First-principles data

We ran HSE06 (relaxed in HSE06) on H_i in a melt-quenched a-InGaZnO4 model, dT/dt = -270 K/ps during the quench (168-atom sample no. 8) (remark: a learned potential made the glass; not checked against measurements; the RPA puts such levels lower in energy) and found that its transition level below conduction band (+1/-1, between each charge's most stable site, counting only the hydride at -1) is -0.80 eV and its transition level below conduction band (+1/-1, between each charge's most stable site) is -0.24 eV.
We ran r2SCAN on nitrogen substituting for oxygen in amorphous indium gallium oxide with In:Ga = 3:1 (at an O site originally bonded to Ga at 1.97 Å, In at 2.12 Å, In at 2.19 Å, In at 2.32 Å) (remark: a learned potential made the glass; not checked against measurements, and a related check on crystals missed; the RPA puts such levels lower in energy; one site in one model) and found that its transition level below conduction band (+1/-1) is 0.13 eV.
When a-Ga-Zn-O (Ga:Zn = 5:1) containing an O_i defect (at a site where it rests at charge 0 as a peroxide ion, with O bonded to Ga at 1.87 Å, and O bonded to Ga at 1.87 Å, Ga at 2.11 Å) is calculated with DD-PBE0 (remark: a learned potential made the glass; not checked against measurements, and a related check on crystals missed; a single hole may be bound too weakly; one site in one model; includes a lasting rearrangement of the glass), the transition level below conduction band (0/-1) is 2.00 eV, the transition level below conduction band (-1/-2) is 2.82 eV, the transition level above valence band (0/-1) is 2.95 eV and the transition level above valence band (-1/-2) is 2.13 eV.